Q: What does r2SCAN give for the (100) surface of V8Au [I4/mmm] (8.9 Å film) (remark: doubtful)?
A: The electronic DOS in a window of about ±0.2 eV centered on the Fermi energy is 0.817 states/eV per atom, the spin polarization around the Fermi energy is 26.59 % and the largest local magnetic moment (spin contribution) is 2.158 μ_B.

Task: estimate the LDA result for the (110) surface of Ti2WAl [P4/mmm] (6.8 Å film).
Answer: electronic DOS in a window of about ±0.2 eV centered on the Fermi energy 1.264 states/eV per atom

Task: estimate the r2SCAN result for SrRhF6 [R-3m] (remark: doubtful: the run may have ended in a false, metastable or unconverged electronic or spin state).
Answer: electronic DOS in a window of about ±0.2 eV centered on the Fermi energy 0.636 states/eV per atom and spin polarization around the Fermi energy -99.99 %

Task: estimate the PBEsol result for the YbNiGa (0 0 1) surface [Pnma] (slab thickness = 7.3 Å) (remark: doubtful).
Answer: electronic DOS in a window of about ±0.2 eV centered on the Fermi energy 1.770 states/eV per atom

Q: What does HSE06 give for the (10-10) surface of RhPdO2 [R-3m] (4.4 Å film)?
A: The electronic DOS in a window of about ±0.2 eV centered on the Fermi energy is 0.297 states/eV per atom.

Q: What does HSE06 give for the (110) surface of Co3CuAl2 [P4mm] (3.9 Å film)?
A: The electronic DOS in a window of about ±0.2 eV centered on the Fermi energy is 0.201 states/eV per atom and the largest local magnetic moment (spin contribution) is 1.927 μ_B.

Q: What does LDA (VWN) give for PrCd2 [P6/mmm]?
A: The electronic DOS in a window of about ±0.2 eV centered on the Fermi energy is 3.150 states/eV per atom, the ⟨v_F⟩ is 0.907 10⁵ m/s, the spin polarization around the Fermi energy is 84.70 % and the largest local magnetic moment (spin contribution) is 2.325 μ_B.

Task: estimate the r2SCAN+D3(BJ)+SOC result for the Mg5Pt2 (0 0 1) surface [C2/c] (slab thickness = 7.5 Å).
Answer: electronic DOS in a window of about ±0.2 eV centered on the Fermi energy 0.374 states/eV per atom

Task: estimate the HSE06 result for the CoPt5Cu4 (1 1 0) surface [P4/mmm] (slab thickness = 7.7 Å).
Answer: electronic DOS in a window of about ±0.2 eV centered on the Fermi energy 0.310 states/eV per atom, spin polarization around the Fermi energy 0.36 % and largest local magnetic moment (spin contribution) 2.489 μ_B

Task: estimate the MS-PBEl result for the La3RhPt2Sn3 (10-10) surface [P-62m] (slab thickness = 19.7 Å).
Answer: electronic DOS in a window of about ±0.2 eV centered on the Fermi energy 0.424 states/eV per atom

Q: What does HSE06 give for the ZrTiAs2 (11-20) surface [P-3m1] (slab thickness = 7.4 Å)?
A: The electronic DOS in a window of about ±0.2 eV centered on the Fermi energy is 0.523 states/eV per atom.

Task: estimate the PBEsol result for a (010) film of Hf3Pd2NiGaAl2 (about 12 Å thick ({10-10} on the underlying hexagonal axes), with Pt for the outermost Pd).
Answer: electronic DOS in a window of about ±0.2 eV centered on the Fermi energy 0.578 states/eV per atom

Task: estimate the r2SCAN result for the Sc3CoCu2 (0 1 0) surface [Cmmm] (slab thickness = 6.7 Å).
Answer: electronic DOS in a window of about ±0.2 eV centered on the Fermi energy 0.584 states/eV per atom

Q: What does MS-PBEl give for the YSc2Pd4In (10-10) surface [R-3m] (slab thickness = 5.4 Å)?
A: The electronic DOS in a window of about ±0.2 eV centered on the Fermi energy is 0.681 states/eV per atom.

Task: estimate the PBEsol result for the (101) surface of Rh3Ni4 [I4/mmm] (7.8 Å film).
Answer: electronic DOS in a window of about ±0.2 eV centered on the Fermi energy 1.772 states/eV per atom, spin polarization around the Fermi energy -29.01 % and largest local magnetic moment (spin contribution) 0.779 μ_B

Q: What does r2SCAN give for the BaMnIrAs2 (1 0 0) surface [I-4m2] (slab thickness = 7.9 Å) (remark: not the ground state)?
A: The electronic DOS in a window of about ±0.2 eV centered on the Fermi energy is 0.396 states/eV per atom and the largest local magnetic moment (spin contribution) is 3.749 μ_B.